Calculated properties

r2SCAN gives a freestanding (110) thin film (t = 0.63 nm) of PtAl2 (platinum dialuminide) (space group Fm-3m) (conduction along [1-10] at 300 K, 3 atomic planes thick) (remark: not checked against measurements) a conductance per unit width in the ballistic limit of 5.79 G₀/nm, a ballistic electrical conductance divided by cross-section area of 0.716 ×10¹⁵ S/m², a ballistic conductance per unit area relative to bulk of 0.805 and a σ/σ_bulk in the constant relaxation time approximation with τ = τ_bulk of 0.562.

r2SCAN gives a free-standing 1.3 nm thick (110) film of Al3Sc (space group Pm-3m) (9 atomic layers, both faces Al-terminated, with 4.2 H atoms/nm² adsorbed in an ordered layer on the top face, 300 K, current along [1-10]) (remark: not checked against measurements) a ballistic conductance per unit width for a Fermi level shift of -0.2 eV of 7.79 G₀/nm, a ballistic conductance per unit width for a Fermi level shift of -0.1 eV of 8.15 G₀/nm, a ballistic conductance per unit width for a Fermi level shift of +0.1 eV of 7.43 G₀/nm and a ballistic conductance per unit width for a Fermi level shift of +0.2 eV of 6.93 G₀/nm.

r2SCAN gives a freestanding (100) thin film (t = 0.67 nm) of NbP (niobium monophosphide) (space group I41md) (slab of 4 atomic layers, ordered O adlayer (2.6 atoms/nm²) on the top surface, 300 K, transport along [010]) (remark: not checked against measurements; magnetic here, unlike the bulk, perhaps spuriously; functionals differ widely on its moments) a ballistic conductance per unit width for a Fermi level shift of -0.2 eV of 2.91 G₀/nm, a ballistic conductance per unit width for a Fermi level shift of -0.1 eV of 2.22 G₀/nm, a ballistic conductance per unit width for a Fermi level shift of +0.1 eV of 2.43 G₀/nm and a ballistic conductance per unit width for a Fermi level shift of +0.2 eV of 2.90 G₀/nm.

PBEsol on rescaled r2SCAN geometries gives a free-standing 0.35 nm thick (111) film of AuAl2 (space group Fm-3m) (3 atomic layers, both faces Al-terminated and cut 0.87 Å above the next Au layer, 300 K, current along [10-1]) (remark: not checked against measurements) a conductance per unit width in the ballistic limit of 4.64 G₀/nm, a ballistic electrical conductance divided by cross-section area of 1.04 ×10¹⁵ S/m², a ballistic conductance per unit area relative to bulk of 1.45 and a σ/σ_bulk in the constant relaxation time approximation with τ = τ_bulk of 1.33.

r2SCAN on rescaled PBEsol geometries gives a freestanding (111) thin film (t = 1.13 nm) of Pt (platinum) (space group Fm-3m) (slab of 5 atomic layers, ordered Cl adlayer (7.5 atoms/nm²) on the top surface, 300 K, transport along [10-1]) (remark: not checked against measurements; the adsorbed atoms are so close that they probably repel and overlap) a conductance per unit width in the ballistic limit of 20.2 G₀/nm, a ballistic electrical conductance divided by cross-section area of 1.38 ×10¹⁵ S/m², a ballistic conductance per unit area relative to bulk of 0.677, a σ/σ_bulk in the constant relaxation time approximation with τ = τ_bulk of 0.405 and a ballistic conductance relative to the clean film along the same crystal direction of 0.744.

PBEsol + non-self-consistent spin-orbit coupling on rescaled r2SCAN geometries predicts that a freestanding (112) thin film (t = 1.41 nm) of Al3Hf (space group I4/mmm) (D022 structure, 6 atomic planes, 300 K, transport direction [11-1]) (remark: not checked against measurements) has a ballistic conductance per unit width for a Fermi level shift of -0.2 eV of 6.72 G₀/nm, a ballistic conductance per unit width for a Fermi level shift of -0.1 eV of 6.42 G₀/nm, a ballistic conductance per unit width for a Fermi level shift of +0.1 eV of 6.75 G₀/nm and a ballistic conductance per unit width for a Fermi level shift of +0.2 eV of 6.17 G₀/nm.

RPBE on rescaled r2SCAN geometries predicts that a freestanding (100) thin film (t = 2.25 nm) of HfN (hafnium(III) nitride) (space group Fm-3m) (conduction along [001] at 300 K, 10 atomic planes thick) (remark: not checked against measurements) has a conductance per unit width in the ballistic limit of 27.2 G₀/nm, a ballistic electrical conductance divided by cross-section area of 0.926 ×10¹⁵ S/m², a ballistic conductance per unit area relative to bulk of 0.889 and a σ/σ_bulk in the constant relaxation time approximation with τ = τ_bulk of 0.789.

r2SCAN gives a freestanding (10-11) thin film (t = 0.74 nm) of VSi2 (vanadium disilicide) (space group P6222) (16 atomic planes, both surfaces truncated at the Si plane 0.60 Å above the next Si plane, current in the [11-2-3] direction at 300 K) (remark: not checked against measurements; magnetic here, unlike the bulk, perhaps spuriously; functionals differ widely on its moments) a conductance per unit width in the ballistic limit of 2.01 G₀/nm, a ballistic electrical conductance divided by cross-section area of 0.210 ×10¹⁵ S/m², a ballistic conductance per unit area relative to bulk of 0.479, a σ/σ_bulk in the constant relaxation time approximation with τ = τ_bulk of 0.222 and a majority-spin fraction of the ballistic conductance of 38 %.

RPBE on rescaled r2SCAN geometries gives a freestanding (100) thin film (t = 1.05 nm) of OsAl (space group Pm-3m) (7 atomic planes, both outermost planes Al, [010] transport at 300 K) (remark: not checked against measurements) a conductance per unit width in the ballistic limit of 12.2 G₀/nm, a ballistic electrical conductance divided by cross-section area of 0.890 ×10¹⁵ S/m², a ballistic conductance per unit area relative to bulk of 0.722 and a σ/σ_bulk in the constant relaxation time approximation with τ = τ_bulk of 0.537.

r2SCAN gives a freestanding (010) thin film (t = 1.24 nm) of TiSi2 (titanium disilicide) (space group Fddd) (a < b < c, 18 atomic layers thick, both surfaces Si-terminated and cut 0.72 Å above the next Ti layer, ordered N adlayer of 4.9 atoms/nm² on the top surface, transport along [10-1] at 300 K) (remark: not checked against measurements; partly reconstructed from the ideal cut) a ballistic conductance per unit width for a Fermi level shift of -0.2 eV of 5.94 G₀/nm, a ballistic conductance per unit width for a Fermi level shift of -0.1 eV of 5.67 G₀/nm, a ballistic conductance per unit width for a Fermi level shift of +0.1 eV of 5.86 G₀/nm and a ballistic conductance per unit width for a Fermi level shift of +0.2 eV of 6.21 G₀/nm.

r2SCAN gives a freestanding (111) thin film (t = 0.76 nm) of CoSi (cobalt monosilicide) (space group P213) (non-symmetric slab of 12 atomic layers, top terminated by Co at 0.71 Å above the next Si plane, ordered H adsorbate layer at 3 atoms/nm² on that face, 300 K, conduction along [1-21]) (remark: not checked against measurements; magnetic here, unlike the bulk, perhaps spuriously; functionals differ widely on its moments; very sensitive to the Fermi level) a ballistic conductance per unit width for a Fermi level shift of -0.2 eV of 1.71 G₀/nm, a ballistic conductance per unit width for a Fermi level shift of -0.1 eV of 1.43 G₀/nm, a ballistic conductance per unit width for a Fermi level shift of +0.1 eV of 0.757 G₀/nm and a ballistic conductance per unit width for a Fermi level shift of +0.2 eV of 2.01 G₀/nm.

r2SCAN predicts that a freestanding (101) thin film (t = 1.19 nm) of MoSi2 (moly disilicide) (space group I4/mmm) (12 atomic layers thick, terminated on each side by Si 0.99 Å above the next Mo plane before relaxation, ordered top-side N adsorption at 7.4×10¹⁴ atoms/cm², [1-1-1] transport at 300 K) (remark: not checked against measurements; partly reconstructed from the ideal cut) has a conductance per unit width in the ballistic limit of 4.32 G₀/nm, a ballistic electrical conductance divided by cross-section area of 0.282 ×10¹⁵ S/m², a ballistic conductance per unit area relative to bulk of 2.09, a σ/σ_bulk in the constant relaxation time approximation with τ = τ_bulk of 0.944 and a ballistic conductance relative to the clean film along the same crystal direction of 0.693.

RPBE on rescaled r2SCAN geometries gives a free-standing 0.36 nm thick (101) film of Ru2Al3 (space group I4/mmm) (6 atomic layers, both faces Al-terminated and cut 0.58 Å above the next Al layer, 300 K, current along [1-1-1]) (remark: not checked against measurements; partly reconstructed from the ideal cut) a ballistic conductance per unit width for a Fermi level shift of -0.2 eV of 2.42 G₀/nm, a ballistic conductance per unit width for a Fermi level shift of -0.1 eV of 1.92 G₀/nm, a ballistic conductance per unit width for a Fermi level shift of +0.1 eV of 1.50 G₀/nm and a ballistic conductance per unit width for a Fermi level shift of +0.2 eV of 1.68 G₀/nm.

r2SCAN predicts that a freestanding (001) thin film (t = 1.91 nm) of RhSi (rhodium monosilicide) (space group Pnma) (slab of 24 atomic planes cleaved to leave Si 0.93 Å above the underlying Rh plane on each face, conduction along [100] at 300 K) (remark: not checked against measurements) has a conductance per unit width in the ballistic limit of 2.65 G₀/nm, a ballistic electrical conductance divided by cross-section area of 0.107 ×10¹⁵ S/m², a ballistic conductance per unit area relative to bulk of 0.917 and a σ/σ_bulk in the constant relaxation time approximation with τ = τ_bulk of 0.832.

r2SCAN predicts that a freestanding (001) thin film (t = 2.95 nm) of NbAs (niobium monoarsenide) (space group I41md) (non-symmetric slab, 20 layers of atoms with niobium topmost, at 300 K, current parallel to the less resistive <100> axis in the film plane) (remark: not checked against measurements; magnetic here, unlike the bulk, perhaps spuriously) has a conductance per unit width in the ballistic limit of 6.42 G₀/nm, a ballistic electrical conductance divided by cross-section area of 0.169 ×10¹⁵ S/m², a ballistic conductance per unit area relative to bulk of 3.35, a σ/σ_bulk in the constant relaxation time approximation with τ = τ_bulk of 2.65 and a majority-spin fraction of the ballistic conductance of 50 %.

r2SCAN predicts that a freestanding (101) thin film (t = 0.75 nm) of CuAl2 (copper dialuminide) (space group I4/mcm) (slab of 12 atomic planes cleaved to leave Al 0.34 Å above the underlying Cu plane on each face, conduction along [010] at 300 K) (remark: not checked against measurements) has a ballistic conductance per unit width for a Fermi level shift of +0.2 eV of 6.39 G₀/nm.

r2SCAN predicts that a freestanding (110) thin film (t = 1.12 nm) of W (wolfram) (space group Im-3m) (slab of 5 atomic layers, ordered H adlayer (7 atoms/nm²) on the top surface, 300 K, transport along [1-1-1]) (remark: not checked against measurements) has a ballistic conductance per unit width for a Fermi level shift of -0.2 eV of 12.6 G₀/nm, a ballistic conductance per unit width for a Fermi level shift of -0.1 eV of 14.0 G₀/nm, a ballistic conductance per unit width for a Fermi level shift of +0.1 eV of 15.1 G₀/nm and a ballistic conductance per unit width for a Fermi level shift of +0.2 eV of 15.9 G₀/nm.

RPBE on rescaled r2SCAN geometries gives a freestanding (111) thin film (t = 0.71 nm) of Au (gold) (space group Fm-3m) (slab of 3 atomic layers, ordered O adlayer (6.8 atoms/nm²) on the top surface, 300 K, transport along [10-1]) (remark: not checked against measurements; partly reconstructed from the ideal cut) a conductance per unit width in the ballistic limit of 4.48 G₀/nm, a ballistic electrical conductance divided by cross-section area of 0.477 ×10¹⁵ S/m², a ballistic conductance per unit area relative to bulk of 0.547, a σ/σ_bulk in the constant relaxation time approximation with τ = τ_bulk of 0.407 and a ballistic conductance relative to the clean film along the same crystal direction of 0.513.

PBEsol on rescaled r2SCAN geometries predicts that a freestanding (001) thin film (t = 1.14 nm) of TaP (tantalum monophosphide) (space group I41md) (8 atomic planes, different top and bottom terminations (top: Ta), ordered array of 9 Cl adatoms per nm² on the upper surface, at 300 K, current flow in the poorer-conducting in-plane ⟨100⟩ direction) (remark: not checked against measurements) has a ballistic conductance per unit width for a Fermi level shift of -0.2 eV of 5.32 G₀/nm, a ballistic conductance per unit width for a Fermi level shift of -0.1 eV of 4.67 G₀/nm, a ballistic conductance per unit width for a Fermi level shift of +0.1 eV of 2.99 G₀/nm and a ballistic conductance per unit width for a Fermi level shift of +0.2 eV of 2.12 G₀/nm.

RPBE on rescaled r2SCAN geometries predicts that a freestanding (110) thin film (t = 0.62 nm) of Al2Sc (space group Fd-3m) (5 atomic planes, both outermost planes Al, [001] transport at 300 K) (remark: not checked against measurements; functionals differ widely on its moments) has a conductance per unit width in the ballistic limit of 5.68 G₀/nm, a ballistic electrical conductance divided by cross-section area of 0.698 ×10¹⁵ S/m², a ballistic conductance per unit area relative to bulk of 1.33 and a σ/σ_bulk in the constant relaxation time approximation with τ = τ_bulk of 1.11.

RPBE on rescaled r2SCAN geometries gives a free-standing 2.29 nm thick (110) film of OsSi (space group Pm-3m) (11 atomic layers, 300 K, current along [1-10]) (remark: not checked against measurements) a conductance per unit width in the ballistic limit of 12.7 G₀/nm, a ballistic electrical conductance divided by cross-section area of 0.426 ×10¹⁵ S/m², a ballistic conductance per unit area relative to bulk of 0.887 and a σ/σ_bulk in the constant relaxation time approximation with τ = τ_bulk of 0.551.

PBEsol on rescaled r2SCAN geometries gives a freestanding (10-10) thin film (t = 1.17 nm) of Pt2Al3 (space group P-3m1) (10 atomic planes, both outermost planes Al, [0001] transport at 300 K) (remark: not checked against measurements) a conductance per unit width in the ballistic limit of 3.58 G₀/nm, a ballistic electrical conductance divided by cross-section area of 0.238 ×10¹⁵ S/m², a ballistic conductance per unit area relative to bulk of 0.723 and a σ/σ_bulk in the constant relaxation time approximation with τ = τ_bulk of 0.552.

RPBE on rescaled r2SCAN geometries predicts that a free-standing 2.84 nm thick (10-10) film of Ni2Al3 (space group P-3m1) (25 atomic layers, both faces Al-terminated, 300 K, current along [0001]) (remark: not checked against measurements) has a conductance per unit width in the ballistic limit of 13.2 G₀/nm, a ballistic electrical conductance divided by cross-section area of 0.354 ×10¹⁵ S/m², a ballistic conductance per unit area relative to bulk of 0.788 and a σ/σ_bulk in the constant relaxation time approximation with τ = τ_bulk of 0.696.

PBEsol on rescaled r2SCAN geometries predicts that a freestanding (010) thin film (t = 1.16 nm) of Cu3Al (space group Pmmn) (a shorter than b, 9 atomic layers, Al/Cu-terminated on both faces, 300 K, current along [001]) (remark: not checked against measurements) has a ballistic conductance per unit width for a Fermi level shift of -0.2 eV of 13.8 G₀/nm, a ballistic conductance per unit width for a Fermi level shift of -0.1 eV of 14.0 G₀/nm, a ballistic conductance per unit width for a Fermi level shift of +0.1 eV of 11.0 G₀/nm and a ballistic conductance per unit width for a Fermi level shift of +0.2 eV of 12.1 G₀/nm.

r2SCAN predicts that a freestanding (010) thin film (t = 0.2 nm) of Ru2Si (space group Pnma) (1 atom thick, at 300 K, current in the [100] direction) (remark: not checked against measurements; magnetic here, unlike the bulk, perhaps spuriously) has a conductance per unit width in the ballistic limit of 2.71 G₀/nm, a ballistic electrical conductance divided by cross-section area of 1.05 ×10¹⁵ S/m², a ballistic conductance per unit area relative to bulk of 2.09, a σ/σ_bulk in the constant relaxation time approximation with τ = τ_bulk of 6.34 and a majority-spin fraction of the ballistic conductance of 38 %.

r2SCAN predicts that a freestanding (111) thin film (t = 1.85 nm) of ScAl (space group Pm-3m) (19 atomic planes, both outermost planes Al, [10-1] transport at 300 K) (remark: not checked against measurements) has a conductance per unit width in the ballistic limit of 5.96 G₀/nm, a ballistic electrical conductance divided by cross-section area of 0.250 ×10¹⁵ S/m², a ballistic conductance per unit area relative to bulk of 0.645 and a σ/σ_bulk in the constant relaxation time approximation with τ = τ_bulk of 0.350.

PBEsol on rescaled r2SCAN geometries gives a freestanding (0001) thin film (t = 2.06 nm) of Pd2Al3 (space group P-3m1) (slab of 20 atomic planes cleaved to leave Al 1.02 Å above the underlying Pd plane on each face, conduction along [1-100] at 300 K) (remark: not checked against measurements) a ballistic conductance per unit width for a Fermi level shift of -0.2 eV of 15.0 G₀/nm, a ballistic conductance per unit width for a Fermi level shift of -0.1 eV of 14.2 G₀/nm, a ballistic conductance per unit width for a Fermi level shift of +0.1 eV of 13.9 G₀/nm and a ballistic conductance per unit width for a Fermi level shift of +0.2 eV of 14.0 G₀/nm.

r2SCAN gives a freestanding (10-11) thin film (t = 0.45 nm) of Ti (titanium) (space group P63/mmc) (4-atomic-layer slab, Ti termination on both sides, each cut 0.37 Å above the adjacent layer, 300 K, current ∥ [11-2-3]) (remark: not checked against measurements; magnetic here, unlike the bulk, perhaps spuriously; very sensitive to the Fermi level) a conductance per unit width in the ballistic limit of 0.596 G₀/nm, a ballistic electrical conductance divided by cross-section area of 0.104 ×10¹⁵ S/m², a ballistic conductance per unit area relative to bulk of 0.155, a σ/σ_bulk in the constant relaxation time approximation with τ = τ_bulk of 0.209 and a relative contribution of the higher-conductance spin channel to the ballistic conductance of 50 %.

RPBE on rescaled r2SCAN geometries predicts that a freestanding (100) thin film (t = 1.32 nm) of TaN (tantalum(III) nitride) (space group Fm-3m) (conduction along [001] at 300 K, 6 atomic planes thick) (remark: not checked against measurements) has a ballistic conductance per unit width for a Fermi level shift of -0.2 eV of 17.5 G₀/nm, a ballistic conductance per unit width for a Fermi level shift of -0.1 eV of 16.7 G₀/nm, a ballistic conductance per unit width for a Fermi level shift of +0.1 eV of 16.6 G₀/nm and a ballistic conductance per unit width for a Fermi level shift of +0.2 eV of 16.6 G₀/nm.

PBEsol on rescaled r2SCAN geometries gives a free-standing 0.71 nm thick (111) film of Ag (space group Fm-3m) (3 atomic layers, with 6.9 F atoms/nm² adsorbed in an ordered layer on the top face, 300 K, current along [1-21]) (remark: not checked against measurements) a conductance per unit width in the ballistic limit of 6.67 G₀/nm, a ballistic electrical conductance divided by cross-section area of 0.736 ×10¹⁵ S/m², a ballistic conductance per unit area relative to bulk of 0.831, a σ/σ_bulk in the constant relaxation time approximation with τ = τ_bulk of 0.649 and a ballistic conductance relative to the clean film along the same crystal direction of 0.793.

PBEsol + non-self-consistent spin-orbit coupling on rescaled r2SCAN geometries gives a free-standing 1.31 nm thick (0001) film of TaSi2 (space group P6222) (6 atomic layers, 300 K, current along [11-20]) (remark: not checked against measurements) a conductance per unit width in the ballistic limit of 8.41 G₀/nm, a ballistic electrical conductance divided by cross-section area of 0.498 ×10¹⁵ S/m², a ballistic conductance per unit area relative to bulk of 1.34 and a σ/σ_bulk in the constant relaxation time approximation with τ = τ_bulk of 0.979.

RPBE on rescaled r2SCAN geometries gives a freestanding (100) thin film (t = 1.41 nm) of Mo3Si (trimolybdenum silicide) (space group Pm-3n) (11-layer slab, Mo/Si-terminated on both sides, transport along the lower-conductivity in-plane <100> direction at 300 K) (remark: not checked against measurements) a conductance per unit width in the ballistic limit of 13.0 G₀/nm, a ballistic electrical conductance divided by cross-section area of 0.711 ×10¹⁵ S/m², a ballistic conductance per unit area relative to bulk of 0.884 and a σ/σ_bulk in the constant relaxation time approximation with τ = τ_bulk of 0.544.